We ran r²SCAN on the (010) surface of Hf2CoSn (P21/m) (7.2 Å film) and found that its mean distance to the nearest neighbour is 2.490 Å, its distance between the film's outermost nuclei is 6.092 Å and its shortest distance between two atoms is 2.362 Å.

We ran HSE on a neutral Ta vacancy (site 2 of 2) in ZrTa3C4 (Pmmm) (32-atom cell, from the pure elements) (remark: doubtful: it includes the strain energy of another functional's geometry) and found that its formation energy is 5.44 eV.

We ran r²SCAN on Si(C)[0] (site 4 of 6) in Ge5Si3C6 (P1) (28-atom host supercell, chemical potentials taken from the elemental phases) and found that its formation energy is 1.66 eV.

We ran SCAN on ZrHf5O6 (P-6) (remark: doubtful: it includes the strain energy of another functional's geometry) and found that its energy of mixing from ZrO and HfO in the P-62m structure is -2.382 meV/atom.

When a (110)-oriented Ni2Ge3O8 surface (C2/m) (9.8 Å thick film) is calculated with r²SCAN, the surface energy is 1.37 J/m2.

When a (10-10)-oriented Ba2NF surface (R-3m) (10.2 Å thick film) is calculated with PBEsol+D3(BJ) (remark: doubtful: it includes the strain energy of another functional's geometry), the surface energy is 1.04 J/m2.

We ran HSE on AlSr2Te4 (P21/m) and found that its density of states within about 0.4 eV of the Fermi level is 0.048 states/eV per atom.

When Mg4ZrTiO8 (P-1) is calculated with r²SCAN, the hole mass (harmonic mean over directions) is 0.966 m_e and the energy of mixing from Mg2ZrO4 and Mg2TiO4 in the C2/m structure is 8.853 meV/atom.